First-principles data

amorphous InGaZnO4 with 6.9 OH per nm², band of the Al-O stretch of OH bonded to Al (mixed with the Al-O stretch of O bonded to Al, Ga and Zn; the higher in wavenumber of 2 such; one mode per cell) at the reacting site after the step O-AlMe(OiPr)* + H2O → O-Al(OH)(OiPr)* + CH4 (earlier: AlMe2(OiPr) monomer binds at O-H and loses Me as CH4), 1.2 nm² cell / rev-vdW-DF2 (remark: one small patch, and a learned potential made the glass; the product may have lower forms) / mean length of the stretching bonds: 1.718 Å